RuCl2(CO)3* + Al* → RuCl(CO)3* + AlCl* on RuAl(100) (Al termination, precovered with 14.9 Al per nm²) (A = 1.61 nm²) was studied in harmonic transition-state theory on rev-vdW-DF2 (remark: this method missed its lab check on clean surfaces' barriers; the surface itself rearranges; it may split as it lands; the layer is metastable; no saddle was found on the path; may be too fast, as any rise to the separated fragments isn't counted), where its lg(k_f/s⁻¹) at 200 °C, site-normalised, unit coverages equals 10.5, its lg(k_f/s⁻¹) at 300 °C, site-normalised, unit coverages equals 11.0 and its lg(k_f/s⁻¹) at 400 °C, site-normalised, unit coverages equals 11.4.

the reaction Ti(CH3CH(CH3)O)4* → Ti(CH3CH(CH3)O)3(CH3C(CH3)O)* + H* on Si-terminated C54-TiSi2(111) was studied in harmonic transition-state theory on r2SCAN+rVV10//rev-vdW-DF2 (remark: the same calculation in rev-vdW-DF2 missed its lab check on barriers; DFT didn't follow the whole path), where its base-10 logarithm of the forward reaction rate constant in s⁻¹ at 200 °C equals 1.2, its base-10 logarithm of the forward reaction rate constant in s⁻¹ at 300 °C equals 3.1 and its base-10 logarithm of the forward reaction rate constant in s⁻¹ at 400 °C equals 4.5.

Within harmonic transition-state theory on RPBE//rev-vdW-DF2, the step Rh(acac)(CO)2* → Rh(CH3C(O)CHC(CH2)O)(CO)2* + H* on the (211) surface of rhodium precovered with 11.2 B atoms per square nanometre (1.78 nm² cell, acac: acetylacetonate) (remark: the surface itself rearranges; may be too fast, as any rise to the separated fragments isn't counted) is found to have a base-10 logarithm of the forward reaction rate constant in s⁻¹ at 200 °C of 4.2, a base-10 logarithm of the forward reaction rate constant in s⁻¹ at 300 °C of 5.6 and a base-10 logarithm of the forward reaction rate constant in s⁻¹ at 400 °C of 6.6.

Within harmonic transition-state theory on r2SCAN+rVV10//rev-vdW-DF2, the reaction cyclo[C(CF3)CHC(CF3)OSiHO]* → cyclo[C(CF3)CHC(CF3)OSiO]* + H* on Cu(111) (remark: the same calculation in rev-vdW-DF2 missed its lab check on barriers) is found to have a base-10 logarithm of the forward reaction rate constant in s⁻¹ at 200 °C of 8.4, a base-10 logarithm of the forward reaction rate constant in s⁻¹ at 300 °C of 9.4, a base-10 logarithm of the forward reaction rate constant in s⁻¹ at 400 °C of 10.1 and a log10 of the reverse reaction rate per site in s⁻¹ at unit coverages and 300 °C of 11.3.

the dissociation of adsorbed CH3OH into adsorbed CH3 and adsorbed OH on Ru(10-15) bearing 0.6 p-cymene molecules per nm² (1.69 nm² cell, cymene: p-cymene) was studied in harmonic transition-state theory on r2SCAN+rVV10//rev-vdW-DF2 (remark: the same calculation in rev-vdW-DF2 missed its lab check on clean surfaces' barriers; the search may have missed a lower arrangement of the layer), where its base-10 logarithm of the forward reaction rate constant in s⁻¹ at 200 °C equals -2.9, its base-10 logarithm of the forward reaction rate constant in s⁻¹ at 300 °C equals 0.0, its base-10 logarithm of the forward reaction rate constant in s⁻¹ at 400 °C equals 2.1, its log10 of the reverse reaction rate per site in s⁻¹ at unit coverages and 300 °C equals -14.4 and its log10 of the reactive uptake coefficient at 300 °C, excluding site blocking by the layer equals -7.3.

the reaction Ir(C2H4)2(Cp)* → Ir(C2H4)2* + (Cp)* on Ir(211) precovered with 5.5 H per nm² (A = 1.82 nm²) was studied in harmonic transition-state theory on r2SCAN+rVV10//rev-vdW-DF2 (remark: the same calculation in rev-vdW-DF2 missed its lab check on clean surfaces' barriers; an adsorbate's ring lies on the surface, and has nearly left its metal; the barrier may be far too high, as the path may not begin at the reactant's lowest pose; may be too fast, as any rise to the separated fragments isn't counted), where its base-10 logarithm of the forward reaction rate constant in s⁻¹ at 200 °C equals -2.1, its base-10 logarithm of the forward reaction rate constant in s⁻¹ at 300 °C equals 0.5 and its base-10 logarithm of the forward reaction rate constant in s⁻¹ at 400 °C equals 2.3.

Within harmonic transition-state theory on r2SCAN+rVV10//rev-vdW-DF2, splitting of chemisorbed AlH2I into adsorbed AlH2 and an iodine adatom on Al-terminated Ni2Al3(10-11) (remark: the same calculation in rev-vdW-DF2 missed its lab check on barriers) is found to have a base-10 logarithm of the forward reaction rate constant in s⁻¹ at 200 °C of 11.0, a base-10 logarithm of the forward reaction rate constant in s⁻¹ at 300 °C of 11.3, a base-10 logarithm of the forward reaction rate constant in s⁻¹ at 400 °C of 11.5, a log10 of the reverse reaction rate per site in s⁻¹ at unit coverages and 300 °C of 9.0 and a log10 of the probability of reaction per surface impingement from the gas at 300 °C of 0.0.

the reaction ZrCpCl3* → ZrCpCl2* + Cl* on Al-terminated D023-ZrAl3(110) was studied in harmonic transition-state theory on rev-vdW-DF2 (remark: this method missed its lab check on barriers), where its base-10 logarithm of the forward reaction rate constant in s⁻¹ at 200 °C equals 11.6, its base-10 logarithm of the forward reaction rate constant in s⁻¹ at 300 °C equals 11.8, its base-10 logarithm of the forward reaction rate constant in s⁻¹ at 400 °C equals 11.9, its log10 of the reverse reaction rate per site in s⁻¹ at unit coverages and 300 °C equals 7.1 and its log10 of the probability of reaction per surface impingement from the gas at 300 °C equals 0.0.

MoOF4(a) → MoF4(a) + O(a) on the Mo(110) surface with a preadsorbed zinc density of 14.3 atoms/nm² (A = 1.12 nm²) was studied in harmonic transition-state theory on RPBE//rev-vdW-DF2 (remark: DFT didn't follow the whole path; may be too fast, as any rise to the separated fragments isn't counted), where its base-10 logarithm of the forward reaction rate constant in s⁻¹ at 200 °C equals -7.4, its base-10 logarithm of the forward reaction rate constant in s⁻¹ at 300 °C equals -4.0, its base-10 logarithm of the forward reaction rate constant in s⁻¹ at 400 °C equals -1.5 and its log10 of the probability of reaction per surface impingement from the gas at 300 °C equals -17.8.

Within harmonic transition-state theory on RPBE//rev-vdW-DF2, the reaction H2O* + I* → HI* + OH* on Al-terminated NiAl(100) (remark: a lower minimum lies just before the saddle; no saddle was found on the path) is found to have a lg(k_f/s⁻¹) at 200 °C, site-normalised, unit coverages of 5.4, a lg(k_f/s⁻¹) at 300 °C, site-normalised, unit coverages of 6.8 and a lg(k_f/s⁻¹) at 400 °C, site-normalised, unit coverages of 7.9.

the reaction Al(C2H5)2(Cp)* → Al(C2H5)(Cp)* + C2H5* on Al/Cu-terminated η2-CuAl(001) (axes b < c < a) was studied in harmonic transition-state theory on RPBE//rev-vdW-DF2 (remark: an adsorbate's ring lies on the surface, and has nearly left its metal; the reactant is unbound in this method, so this means little), where its base-10 logarithm of the forward reaction rate constant in s⁻¹ at 200 °C equals 13.0, its base-10 logarithm of the forward reaction rate constant in s⁻¹ at 300 °C equals 13.1 and its base-10 logarithm of the forward reaction rate constant in s⁻¹ at 400 °C equals 13.1.

Within harmonic transition-state theory on rev-vdW-DF2, IrCl(CO)3* → IrCl(CO)2* + CO* over IrAl(110) terminated by Al and Ir, CH3 precoverage 5.9 nm⁻² (A = 1.02 nm²) (remark: this method missed its lab check on clean surfaces' barriers; may be too fast, as any rise to the separated fragments isn't counted) is found to have a base-10 logarithm of the forward reaction rate constant in s⁻¹ at 200 °C of 8.6, a base-10 logarithm of the forward reaction rate constant in s⁻¹ at 300 °C of 9.3, a base-10 logarithm of the forward reaction rate constant in s⁻¹ at 400 °C of 9.8 and a log10 of the reactive uptake coefficient at 300 °C, excluding site blocking by the layer of 0.0.

Within harmonic transition-state theory on r2SCAN+rVV10//rev-vdW-DF2, detachment of the cod ligand from PtO(cod)* on Pt(111), with cod staying adsorbed (cod: 1,5-cyclooctadiene) (remark: the same calculation in rev-vdW-DF2 missed its lab check on barriers; a much lower path may exist; DFT didn't follow the whole path) is found to have a base-10 logarithm of the forward reaction rate constant in s⁻¹ at 200 °C of -5.5, a base-10 logarithm of the forward reaction rate constant in s⁻¹ at 300 °C of -2.3, a base-10 logarithm of the forward reaction rate constant in s⁻¹ at 400 °C of -0.1 and a log10 of the reverse reaction rate per site in s⁻¹ at unit coverages and 300 °C of 2.6.

the fragmentation of cyclo[CH(SiH3)CHCHCHCH] into Cp and SiH3 (all species adsorbed) on the (210) plane of HfSi (Si termination, axes ordered b < c < a) was studied in harmonic transition-state theory on rev-vdW-DF2 (remark: this method missed its lab check on barriers), where its base-10 logarithm of the forward reaction rate constant in s⁻¹ at 200 °C equals 9.0, its base-10 logarithm of the forward reaction rate constant in s⁻¹ at 300 °C equals 9.8, its base-10 logarithm of the forward reaction rate constant in s⁻¹ at 400 °C equals 10.4, its log10 of the reverse reaction rate per site in s⁻¹ at unit coverages and 300 °C equals 4.1 and its log10 of the probability of reaction per surface impingement from the gas at 300 °C equals 0.0.

Within harmonic transition-state theory on RPBE//rev-vdW-DF2, the reaction Si3H8* → SiH3SiHSiH3* + H* on Si-terminated tetragonal MoSi2(112) precovered with 1.8 C6H6 per nm² (1.65 nm² cell) (remark: the reactant is unbound in this method, so this means little) is found to have a base-10 logarithm of the forward reaction rate constant in s⁻¹ at 200 °C of 1.7, a base-10 logarithm of the forward reaction rate constant in s⁻¹ at 300 °C of 3.4 and a base-10 logarithm of the forward reaction rate constant in s⁻¹ at 400 °C of 4.5.

the reaction Ni(EtCp)2* → Ni(cyclo[C(CHCH3)CHCHCHCH])(EtCp)* + H* on Ni/Si-terminated NiSi(111) precovered with 3.9 I per nm² (A = 1.54 nm²) was studied in harmonic transition-state theory on RPBE//rev-vdW-DF2 (remark: the layer rearranges into a higher form than its reference, and a lower one may exist; may be too fast, as any rise to the separated fragments isn't counted; the reactant is unbound in this method, so this means little), where its base-10 logarithm of the forward reaction rate constant in s⁻¹ at 200 °C equals 5.2, its base-10 logarithm of the forward reaction rate constant in s⁻¹ at 300 °C equals 6.6 and its base-10 logarithm of the forward reaction rate constant in s⁻¹ at 400 °C equals 7.6.